With LAK on r2SCAN geometries, we obtain for an O atom (bonded to 2 Ga and 1 Zn; to 3 Ga and 1 Zn without the defect; 3.49 Å from the defect) at an O vacancy holding two H (charge +2; as one H on metal and a hydroxyl; the missing O was bonded to 3 Ga; nearest metals Ga at 1.9 Å, Ga at 2.0 Å, Ga at 2.1 Å, Zn at 3.0 Å and Ga at 3.1 Å) in a-Ga-Zn-O (cation ratio Ga:Zn = 5:1) (remark: such values missed their lab check; a learned potential made the glass) a ¹⁷O quadrupolar coupling constant C_Q of 3.02 MHz.

With rev-vdW-DF2//r2SCAN+rVV10, we obtain for the reaction S-H* + WF6 → S-WF5* + HF (first ligand exchange) on zinc-blende ZnS(110), with one H₂S for each top Zn, a third of them split into SH and H (1.22 nm² surface cell) (remark: r2SCAN+rVV10 missed its lab check on barriers; the reference surface relaxed to a lower form) an activation energy with respect to the adsorbed reactant of 0.88 eV, a ΔE‡ measured from the infinitely separated reactants of 0.73 eV, a reverse activation energy from the adsorbed products of 0.96 eV and an overall energy barrier including desorption (largest rise from any state to a later one) of 0.88 eV.

Calculations on single Cd atom on freestanding 1H-MoTe₂ monolayer with one Te vacancy in the top Te layer (adatom arriving from the upper side, at its relaxed position) with r2SCAN+rVV10 (remark: this method missed its lab check) yield a h above the central plane of the sheet of 1.82 angstrom.

Calculations on adsorbed Mn cluster of size n = 2 on Pt(111) (putative global minimum, unreacted with the surface) with r2SCAN+rVV10 (remark: this method missed its lab check; the program warned about an electronic state) yield an Eb/n relative to isolated adatoms (positive = attractive) of -0.09 eV, an E_(N−1) + E1 − EN (adsorbed clusters and isolated adatom) of -0.18 eV and an Eb/n relative to isolated gas-phase atoms (positive = bound) of 4.18 eV.

Calculations on an O atom (bonded to 2 Ga and 1 Zn; 3.64 Å from the defect) at interstitial H (charge -1; as a hydroxyl; nearest metals Zn at 2.3 Å, Ga at 2.4 Å, Zn at 2.9 Å, Ga at 2.9 Å and Ga at 3.1 Å) in a-Ga-Zn-O (cation ratio Ga:Zn = 2:1) with r2SCAN meta-GGA (remark: not checked against measurements; a learned potential made the glass; metals trap two of the electrons; includes a lasting rearrangement of the glass; without the cell's charged background, about 0.2 eV higher per unit of positive charge; with the core hole its sign may differ) yield an initial-state O 1s core-level shift (CLS) from the mean O binding energy in the defect-free film of -0.03 eV and an initial-state contribution to the O 1s binding energy shift, referenced to the same atom with no defect present of -0.20 eV.

With r2SCAN meta-GGA, we obtain for Cu diffusion along the Σ7 (21-30)[0001] symmetric tilt grain boundary in hcp Ru (remark: this method missed its lab check; may depend on the cell's width) an Em(Cu_Ru–V_Ru) along [0001] of 1.92 eV and an Em of the Cu interstitial/interstitialcy along [45̄10] of 3.50 eV.

Calculations on the gas-phase dissociative electron attachment e⁻ + CoCl2(thf) → CoCl2⁻ + THF (thf: tetrahydrofuran) with B2GP-PLYP-D3(BJ)//ωB97X-D3(BJ) (remark: not checked against measurements; spin-contaminated) yield a reaction threshold energy from thermochemistry at 0 K of -1.62 eV.

Calculations on a Zn–Hf defect pair (ZnAl–HfAl) in alpha-aluminum oxide (charge +1, spin 1/2, about C1 symmetry, nucleus: O with 2 Al at 1.86 to 1.88 Å, 1 Hf at 2.09 Å and 1 Zn at 2.12 Å, 3.99 Å from the atom with the most spin) with DD-PBE0 on HSE06 geometries (remark: HSE06, which gave the structure, may spread the hole too far) yield an a_iso(¹⁷O) of -18.5 MHz, a ¹⁷O anisotropic hfi parameter (A∥ − a)/2 of -14.9 MHz, a ¹⁷O quadrupole coupling constant of 2.82 MHz and a ∫(ρ↑ − ρ↓) dV over the atom's Voronoi cell of 0.086 electrons.

With r2SCAN on r2SCAN+rVV10 geometries, we obtain for the adsorbed product of the step Ge-H* + BCl3 → Ge-Cl* + BHCl2 on Ge(100)-(2×1), with one H on each dimer atom (coverage 0.78 per nm²) (remark: the product may have lower forms) a vacuum level (VL) shift due to the adsorbate, referenced to the adsorbate-free surface of 0.31 eV.

Calculations on Zn diffusion via vacancies in WC (tungsten carbide) [P6̄m2] (substitutional on the W site, paired with V_W) with r2SCAN meta-GGA (remark: not checked against measurements; activation energies built on it missed their lab check) yield a barrier to migration parallel to the (001) plane of 3.11 eV, an upper-bound activation energy for migration in three dimensions of 4.30 eV and a highest saddle-point energy for solute jumps, relative to the most stable solute–vacancy pair of 1.18 eV.

With rev-vdW-DF2, we obtain for the reaction Ti(NH2)Cp2* → Ti(NH2)(Cp)* + (Cp)* on N/Ti-terminated TiN(100) (remark: this method missed its lab check) an activation energy (Ea) relative to the adsorbed reactant state of 0.19 eV.

With RPBE//rev-vdW-DF2, we obtain for Ir(acac)3* → Ir(CH₃C(O)CC(CH₃)O)(acac)2* + H* on Al-modified Ir(211) (Al coverage 4.4 nm⁻²) (1.82 nm² cell, acac: acetylacetonate) (remark: the clean surface was searched harder than the layer) an ETS(covered) − ETS(clean), both relative to the gas phase of -0.40 eV.

With r2SCAN meta-GGA, we obtain for Ge-substituted GaSb (F-43m, Ga-site dopant fraction 6.25%, dopant concentration 1.1×10²¹ cm⁻³) (ordered array of neutral impurities with -43m local symmetry, at the pure host's r2SCAN+rVV10 lattice parameters) (remark: not checked against measurements) a mean bond distance between the germanium atom and its first neighbours of 2.691 angstrom, a displacement of the Ge atom from its ideal lattice site of 0.00 angstrom and a mean NN distance dNN of the replaced atom (undoped host) of 2.643 angstrom.

With r2SCAN meta-GGA, we obtain for a vacancy–N defect pair (VO–NO) in sinoite (disilicon dinitride oxide) (ground-state structure at each charge state q) (remark: the supercell may bias an open shell's anisotropy; not checked against measurements) a formation energy sensitivity to equibiaxial tensile strain in the (001) plane for the defect with charge 0, ∂E_form/∂ε of 143 meV/% and a ∂E_form/∂ε for [100] uniaxial loading with free lateral relaxation, tensile strain positive, charge 0 of 126 meV/%.

Calculations on a N–Ge defect pair (Nᵢ–Ge_Si) in diamond cubic silicon [Fd3̄m] (M_tot = 1 μ_B at q = 0, M_tot = 0 μ_B at q = -1, metastable state at q = -1) with HSE06 hybrid DFT (remark: such barriers missed their lab check, and real ones can be far lower) yield a height of the crossing point above the initial-state minimum in the configuration coordinate diagram, electron capture at q = 0 of 0.01 eV, a Marcus barrier for electron capture in charge state 0 of 0.01 eV and a non-radiative hole-capture barrier by Marcus theory, starting from charge state -1 of 0.87 eV.

Calculations on the aqueous cleavage of the Si-O bond of Si(CH₂Cl)(CH₃)₂-OSiH₃ (a cluster model of a silylated oxide or low-k film) by acid hydrolysis with H₃O⁺ (3 more waters included explicitly, 1 mol dm⁻³ etchant, proceeds directly with no adduct) with PBE0-D3(BJ)/SMD//B3LYP-D4 (remark: this method missed its lab check; the change with temperature is unreliable; probably too high, as the hydronium must stay beside the bond) yield a log10 of the reaction rate per bond in 1/s from the Eyring equation at 80 °C with 1 M etchant of -3.4 and a log10 of the reaction rate per bond in 1/s from the Eyring equation at 160 °C with 1 M etchant of -1.8.